Simulation summary

According to r2SCAN meta-GGA, the (112) surface plane of D022 Ni3Ta (I4/mmm, no. 139) (spin-unpolarized) has a specific surface energy of 2.6 J/m2.
According to r2SCAN meta-GGA, the (30-31) surface plane of CoTc3 (P63/mmc, no. 194) has a specific surface energy of 3.0 J/m2.
At the r2SCAN meta-GGA level, the (112) surface plane of Ir8Fe3 (C2/m, no. 12) shows a specific surface energy of 2.5 J/m2.
At the r2SCAN meta-GGA level, the (001) surface of ScV2Ga4 (I4/mmm) shows a specific surface energy of 1.6 J/m2.
According to r2SCAN meta-GGA, the (100) surface plane of Zn2Pd5Mn (I4/mmm, no. 139) has a specific surface energy of 1.6 J/m2.
According to r2SCAN meta-GGA, the (310) surface plane of TcBaO3 (Pm-3m, no. 221) has a specific surface energy of 1.5 J/m2.
According to r2SCAN meta-GGA, the (112) surface plane of scheelite-type scandium orthovanadate has a specific surface energy of 0.9 J/m2.
At the r²SCAN+rVV10 level, the (110) surface plane of beta-BiCsS2 (P21/c, no. 14) shows a specific surface energy of 0.3 J/m2.
According to r2SCAN meta-GGA, the (331) surface plane of α-Rh2As has a specific surface energy of 1.7 J/m2.
According to r2SCAN meta-GGA, the (131) surface plane of Ba4P2O (Cmce, no. 64) has a specific surface energy of 0.5 J/m2.
At the r2SCAN meta-GGA level, the (111) surface plane of TaYN2 (Pnma, no. 62) shows a specific surface energy of 1.8 J/m2.
At the r2SCAN meta-GGA level, the (20-1) surface plane of Zn3LiCsO4 (Cm, no. 8) (remark: may be polar) shows a specific surface energy of 0.4 J/m2.
According to r2SCAN meta-GGA, the (10-11) surface plane of Ru7Co (P-6m2, no. 187) has a specific surface energy of 3.1 J/m2.
At the r2SCAN meta-GGA level, the (10-11) surface of Sr3MgTa2O9 (P-3m1) shows a specific surface energy of 1.3 J/m2.
At the r2SCAN meta-GGA level, the (10-11) surface plane of Ca3AsP2 (P-62m, no. 189) shows a specific surface energy of 0.9 J/m2.
At the r2SCAN meta-GGA level, the (111) surface plane of RuBa3O6 (P21/c, no. 14) shows a specific surface energy of 0.5 J/m2.
At the r2SCAN meta-GGA level, the (331) surface plane of damiaoite (In2Pt) shows a specific surface energy of 1.0 J/m2.
At the r2SCAN meta-GGA level, the (113) surface plane of MnMg3Te4 (P-4m2, no. 115) shows a specific surface energy of 0.5 J/m2.
At the r2SCAN meta-GGA level, the (001) surface plane of Fe4Mn (Fmmm, no. 69) shows a specific surface energy of 2.1 J/m2.
According to r2SCAN meta-GGA, the (001) surface of HoTiGe (P4/nmm) has a specific surface energy of 0.8 J/m2.
At the r2SCAN meta-GGA level, the (121) surface plane of NbRuSr2O6 (I4/m, no. 87) shows a specific surface energy of 1.4 J/m2.
At the r2SCAN meta-GGA level, the (001) surface plane of YScO4 (Cm, no. 8) (remark: may be polar) shows a specific surface energy of 1.5 J/m2.
According to r2SCAN meta-GGA, the (100) surface plane of Mn13Ge2 (P-1, no. 2) has a specific surface energy of 1.3 J/m2.
At the r²SCAN+U level, the (0001) surface plane of Ni5O8 (R-3m, no. 166) shows a specific surface energy of 1.0 J/m2.